Calculated properties

Q: What does G0W0@ωB97X-D3(BJ)//ωB97X-D3(BJ) give for gaseous AsF5 (name: arsenic pentafluoride)?
A: The IE of occupied level 1, numbered from the top with degenerate levels merged is 15.8 eV, the IE of occupied level 2, numbered from the top with degenerate levels merged is 16.4 eV, the IE of occupied level 3, numbered from the top with degenerate levels merged is 16.9 eV, the IE of occupied level 4, numbered from the top with degenerate levels merged is 17.6 eV, the IE of occupied level 5, numbered from the top with degenerate levels merged is 18.2 eV and the IE of occupied level 6, numbered from the top with degenerate levels merged is 20.0 eV.

Task: estimate the G0W0@ωB97X-D3(BJ)//ωB97X-D3(BJ) result for gaseous [InH3]2 (name: indium trihydride dimer).
Answer: IE of occupied level 1, numbered from the top with degenerate levels merged 10.8 eV

Q: What does G0W0@ωB97X-D3(BJ)//ωB97X-D3(BJ) give for gaseous CrOCl (name: chlorooxochromium) (remark: not checked against measurements)?
A: The IE of occupied level 1, numbered from the top with degenerate levels merged is 9.5 eV, the IE of occupied level 2, numbered from the top with degenerate levels merged is 11.3 eV, the IE of occupied level 3, numbered from the top with degenerate levels merged is 11.9 eV, the IE of occupied level 4, numbered from the top with degenerate levels merged is 12.0 eV, the IE of occupied level 5, numbered from the top with degenerate levels merged is 12.0 eV and the IE of occupied level 6, numbered from the top with degenerate levels merged is 12.3 eV.

Task: estimate the G0W0@ωB97X-D3(BJ)//ωB97X-D3(BJ) result for gaseous VBr4 (name: vanadium tetrabromide) (remark: not checked against measurements).
Answer: IE of occupied level 1, numbered from the top with degenerate levels merged 9.4 eV, IE of occupied level 2, numbered from the top with degenerate levels merged 10.7 eV, IE of occupied level 3, numbered from the top with degenerate levels merged 11.9 eV, IE of occupied level 4, numbered from the top with degenerate levels merged 12.0 eV, IE of occupied level 5, numbered from the top with degenerate levels merged 12.2 eV and IE of occupied level 6, numbered from the top with degenerate levels merged 12.3 eV

Task: estimate the G0W0@ωB97X-D3(BJ)//ωB97X-D3(BJ) result for gaseous SeO2Br2 (name: dibromodioxoselenium).
Answer: IE of occupied level 1, numbered from the top with degenerate levels merged 11.7 eV, IE of occupied level 2, numbered from the top with degenerate levels merged 11.7 eV, IE of occupied level 3, numbered from the top with degenerate levels merged 11.7 eV, IE of occupied level 4, numbered from the top with degenerate levels merged 12.1 eV, IE of occupied level 5, numbered from the top with degenerate levels merged 12.4 eV and IE of occupied level 6, numbered from the top with degenerate levels merged 12.8 eV

Task: estimate the G0W0@ωB97X-D3(BJ)//ωB97X-D3(BJ) result for gaseous BH2Me (name: methylborane).
Answer: IE of occupied level 1, numbered from the top with degenerate levels merged 12.2 eV, IE of occupied level 2, numbered from the top with degenerate levels merged 12.4 eV, IE of occupied level 3, numbered from the top with degenerate levels merged 14.4 eV, IE of occupied level 4, numbered from the top with degenerate levels merged 15.0 eV and IE of occupied level 5, numbered from the top with degenerate levels merged 17.1 eV

Q: What does G0W0@ωB97X-D3(BJ)//ωB97X-D3(BJ) give for gaseous Fe(allyl) (name: (allyl)iron) (remark: not checked against measurements; a ground state's spin is unsure)?
A: The IE of occupied level 1, numbered from the top with degenerate levels merged is 6.8 eV, the IE of occupied level 2, numbered from the top with degenerate levels merged is 7.7 eV, the IE of occupied level 3, numbered from the top with degenerate levels merged is 8.5 eV, the IE of occupied level 4, numbered from the top with degenerate levels merged is 8.5 eV, the IE of occupied level 5, numbered from the top with degenerate levels merged is 11.3 eV and the IE of occupied level 6, numbered from the top with degenerate levels merged is 11.9 eV.

Task: estimate the G0W0@ωB97X-D3(BJ)//ωB97X-D3(BJ) result for gaseous In(SiH3)2 (name: bis(silyl)indium) (remark: not checked against measurements).
Answer: IE of occupied level 1, numbered from the top with degenerate levels merged 7.0 eV, IE of occupied level 2, numbered from the top with degenerate levels merged 8.8 eV, IE of occupied level 3, numbered from the top with degenerate levels merged 9.2 eV, IE of occupied level 4, numbered from the top with degenerate levels merged 12.3 eV, IE of occupied level 5, numbered from the top with degenerate levels merged 12.4 eV and IE of occupied level 6, numbered from the top with degenerate levels merged 12.9 eV

Task: estimate the G0W0@ωB97X-D3(BJ)//ωB97X-D3(BJ) result for gaseous Te(SiH3)2 (name: bis(silyl)tellurium).
Answer: IE of occupied level 1, numbered from the top with degenerate levels merged 8.5 eV

Task: estimate the G0W0@ωB97X-D3(BJ)//ωB97X-D3(BJ) result for gaseous ZrCl3(OSiMe3) (name: trichloro(trimethylsiloxo)zirconium) (remark: not checked against measurements).
Answer: IE of occupied level 1, numbered from the top with degenerate levels merged 11.1 eV, IE of occupied level 2, numbered from the top with degenerate levels merged 11.6 eV, IE of occupied level 3, numbered from the top with degenerate levels merged 11.9 eV, IE of occupied level 4, numbered from the top with degenerate levels merged 12.3 eV, IE of occupied level 5, numbered from the top with degenerate levels merged 12.9 eV and IE of occupied level 6, numbered from the top with degenerate levels merged 13.2 eV

Task: estimate the G0W0@ωB97X-D3(BJ)//ωB97X-D3(BJ) result for gaseous pyrrole.
Answer: IE of occupied level 1, numbered from the top with degenerate levels merged 8.3 eV, IE of occupied level 2, numbered from the top with degenerate levels merged 9.2 eV, IE of occupied level 3, numbered from the top with degenerate levels merged 13.2 eV, IE of occupied level 4, numbered from the top with degenerate levels merged 13.7 eV, IE of occupied level 5, numbered from the top with degenerate levels merged 13.9 eV and IE of occupied level 6, numbered from the top with degenerate levels merged 14.8 eV

Q: What does G0W0@ωB97X-D3(BJ)//ωB97X-D3(BJ) give for gaseous RuMe4 (name: tetramethylruthenium) (remark: not checked against measurements)?
A: The IE of occupied level 1, numbered from the top with degenerate levels merged is 7.9 eV, the IE of occupied level 2, numbered from the top with degenerate levels merged is 10.0 eV, the IE of occupied level 3, numbered from the top with degenerate levels merged is 10.7 eV, the IE of occupied level 4, numbered from the top with degenerate levels merged is 13.5 eV, the IE of occupied level 5, numbered from the top with degenerate levels merged is 14.1 eV and the IE of occupied level 6, numbered from the top with degenerate levels merged is 21.6 eV.

Task: estimate the G0W0@ωB97X-D3(BJ)//ωB97X-D3(BJ) result for gaseous SnFI2 (name: fluorodiiodotin) (remark: not checked against measurements).
Answer: IE of occupied level 1, numbered from the top with degenerate levels merged 9.1 eV, IE of occupied level 2, numbered from the top with degenerate levels merged 10.2 eV, IE of occupied level 3, numbered from the top with degenerate levels merged 10.4 eV, IE of occupied level 4, numbered from the top with degenerate levels merged 10.6 eV, IE of occupied level 5, numbered from the top with degenerate levels merged 11.0 eV and IE of occupied level 6, numbered from the top with degenerate levels merged 11.4 eV

Q: What does G0W0@ωB97X-D3(BJ)//ωB97X-D3(BJ) give for gaseous TaCl4I (name: tetrachloroiodotantalum) (remark: not checked against measurements)?
A: The IE of occupied level 1, numbered from the top with degenerate levels merged is 10.1 eV, the IE of occupied level 2, numbered from the top with degenerate levels merged is 10.6 eV, the IE of occupied level 3, numbered from the top with degenerate levels merged is 11.3 eV, the IE of occupied level 4, numbered from the top with degenerate levels merged is 11.4 eV, the IE of occupied level 5, numbered from the top with degenerate levels merged is 11.8 eV and the IE of occupied level 6, numbered from the top with degenerate levels merged is 12.6 eV.

Task: estimate the G0W0@ωB97X-D3(BJ)//ωB97X-D3(BJ) result for gaseous TiCp (name: (cyclopentadienyl)titanium) (remark: not checked against measurements; a ground state's spin is unsure).
Answer: IE of occupied level 1, numbered from the top with degenerate levels merged 5.8 eV, IE of occupied level 2, numbered from the top with degenerate levels merged 7.3 eV, IE of occupied level 3, numbered from the top with degenerate levels merged 7.7 eV, IE of occupied level 4, numbered from the top with degenerate levels merged 9.3 eV, IE of occupied level 5, numbered from the top with degenerate levels merged 13.4 eV and IE of occupied level 6, numbered from the top with degenerate levels merged 13.6 eV

Q: What does G0W0@ωB97X-D3(BJ)//ωB97X-D3(BJ) give for gaseous Pt(CO)2(CNMe) (name: dicarbonyl(methyl isocyanide)platinum) (remark: not checked against measurements)?
A: The IE of occupied level 1, numbered from the top with degenerate levels merged is 8.3 eV, the IE of occupied level 2, numbered from the top with degenerate levels merged is 8.8 eV, the IE of occupied level 3, numbered from the top with degenerate levels merged is 9.3 eV, the IE of occupied level 4, numbered from the top with degenerate levels merged is 9.7 eV, the IE of occupied level 5, numbered from the top with degenerate levels merged is 13.2 eV and the IE of occupied level 6, numbered from the top with degenerate levels merged is 15.0 eV.

Task: estimate the G0W0@ωB97X-D3(BJ)//ωB97X-D3(BJ) result for gaseous SnMe3Ph (name: trimethyl(phenyl)tin).
Answer: IE of occupied level 1, numbered from the top with degenerate levels merged 9.0 eV

Task: estimate the G0W0@ωB97X-D3(BJ)//ωB97X-D3(BJ) result for gaseous AsN (name: arsenic mononitride).
Answer: IE of occupied level 1, numbered from the top with degenerate levels merged 11.4 eV, IE of occupied level 2, numbered from the top with degenerate levels merged 11.5 eV and IE of occupied level 3, numbered from the top with degenerate levels merged 16.8 eV

Task: estimate the G0W0@ωB97X-D3(BJ)//ωB97X-D3(BJ) result for gaseous MgH(vinyl) (name: hydrido(vinyl)magnesium).
Answer: IE of occupied level 1, numbered from the top with degenerate levels merged 9.5 eV

Q: What does G0W0@ωB97X-D3(BJ)//ωB97X-D3(BJ) give for gaseous MoO(OH)2 (name: dihydroxooxomolybdenum) (remark: not checked against measurements; a ground state's spin is unsure)?
A: The IE of occupied level 1, numbered from the top with degenerate levels merged is 8.5 eV, the IE of occupied level 2, numbered from the top with degenerate levels merged is 9.1 eV, the IE of occupied level 3, numbered from the top with degenerate levels merged is 11.9 eV, the IE of occupied level 4, numbered from the top with degenerate levels merged is 12.1 eV, the IE of occupied level 5, numbered from the top with degenerate levels merged is 12.6 eV and the IE of occupied level 6, numbered from the top with degenerate levels merged is 12.8 eV.

Q: What does G0W0@ωB97X-D3(BJ)//ωB97X-D3(BJ) give for gaseous PtBr3 (name: platinum tribromide) (remark: not checked against measurements)?
A: The IE of occupied level 1, numbered from the top with degenerate levels merged is 9.7 eV, the IE of occupied level 2, numbered from the top with degenerate levels merged is 10.0 eV, the IE of occupied level 3, numbered from the top with degenerate levels merged is 10.0 eV, the IE of occupied level 4, numbered from the top with degenerate levels merged is 10.2 eV, the IE of occupied level 5, numbered from the top with degenerate levels merged is 10.2 eV and the IE of occupied level 6, numbered from the top with degenerate levels merged is 10.3 eV.

Task: estimate the G0W0@ωB97X-D3(BJ)//ωB97X-D3(BJ) result for gaseous Mo(iPrCp)2 (name: bis(isopropylcyclopentadienyl)molybdenum) (remark: not checked against measurements).
Answer: IE of occupied level 1, numbered from the top with degenerate levels merged 5.6 eV, IE of occupied level 2, numbered from the top with degenerate levels merged 6.4 eV, IE of occupied level 3, numbered from the top with degenerate levels merged 6.6 eV, IE of occupied level 4, numbered from the top with degenerate levels merged 6.7 eV, IE of occupied level 5, numbered from the top with degenerate levels merged 8.1 eV and IE of occupied level 6, numbered from the top with degenerate levels merged 8.3 eV

Task: estimate the G0W0@ωB97X-D3(BJ)//ωB97X-D3(BJ) result for gaseous MgCl(SMe) (name: chloro(methanethiolato)magnesium).
Answer: IE of occupied level 1, numbered from the top with degenerate levels merged 9.2 eV

Task: estimate the G0W0@ωB97X-D3(BJ)//ωB97X-D3(BJ) result for gaseous MoO(acac)2 (name: bis(acetylacetonato)oxomolybdenum) (remark: not checked against measurements).
Answer: IE of occupied level 1, numbered from the top with degenerate levels merged 6.1 eV, IE of occupied level 2, numbered from the top with degenerate levels merged 8.8 eV, IE of occupied level 3, numbered from the top with degenerate levels merged 9.0 eV, IE of occupied level 4, numbered from the top with degenerate levels merged 10.0 eV, IE of occupied level 5, numbered from the top with degenerate levels merged 10.4 eV and IE of occupied level 6, numbered from the top with degenerate levels merged 10.7 eV